Crystal & Space group & System & Method & Remark & E$_f$ [eV atom⁻¹] & experimental value \\
\hline
trigonal Pb$_3$Au$_2$Zn$_2$P$_4$ & P$\bar{3}$m1, trigonal & - & OFR2 & doubtful: it includes the strain energy of another functional's geometry & -0.1 & - \\
monoclinic Hf$_4$Se$_2$TeS$_5$ & Cm, monoclinic & - & rVV10 & - & -1.5 & - \\
orthorhombic MgAg$_2$SnTe$_4$ & Ama2, orthorhombic & - & DFT (PBEsol) & - & -0.3 & - \\
TiMnIrNi & P42/mmc & - & DFT (PBEsol) & doubtful: it relaxed to a cell whose proportions differ from the given one's by over 8% & -0.5 & - \\
tetragonal NbRu$_4$Al$_3$ & I4/mmm, tetragonal & - & DFT (PBEsol) & - & -0.6 & - \\
MoGa & Pnma & - & vdW-DF-C09 & doubtful: it includes the strain energy of another functional's geometry & 0.2 & - \\
orthorhombic ZnS (zinc sulfide) & Cmcm, orthorhombic & - & PET-OMat-S (machine-learned potential) & doubtful: it includes the strain energy of another functional's geometry & -0.4 & ZnS (phase not stated): formation enthalpy = -48.5 kcal/mol (298 K) \\
TaMnPt2 & I4/mmm & - & PET-OMat-S (machine-learned potential) & - & -0.6 & - \\
triclinic Ag$_2$CdSiSeTe$_3$ & P1, triclinic & ordered P1 structure with 42% unlike-atom pairs & r2SCAN meta-GGA & - & -0.3 & - \\
orthorhombic Ni$_3$Cu$_2$Ga & Cmmm, orthorhombic & - & MS0 & doubtful: it includes the strain energy of another functional's geometry & -0.1 & - \\
orthorhombic MgAl$_2$Se$_4$ & Ima2, orthorhombic & chemically ordered, C2 & WC & doubtful: it includes the strain energy of another functional's geometry & -0.9 & - \\
cubic KScHfTiO$_6$ & F$\bar{4}$3m, cubic & - & HSE06 hybrid DFT & doubtful: it includes the strain energy of another functional's geometry & -2.8 & - \\